AM05 gives cubic BiRb3 (remark: doubtful: it includes the strain energy of another functional's geometry) a formation energy of -0.3 eV per atom. PET-OMat-S (machine-learned potential) predicts that ZrCrN2 (space group P-6m2) (remark: not the ground state) has an elastic constant C44 of 96.87 GPa and a Poisson's ratio (Hill average) of 0.322. r²SCAN predicts that monoclinic ZnCd2MgTe4 (space group Pm) has a formation energy of -0.7 eV per atom. r²SCAN gives orthorhombic ordered InP0.4As0.6 (space group Imm2) a hole mass (harmonic mean over directions) of 0.081 m_e.